{"compound": "monoclinic Sr2ScSbO6", "method": "r²SCAN, without spin-orbit coupling, over all directions", "mean electron effective mass [m_e]": 0.66}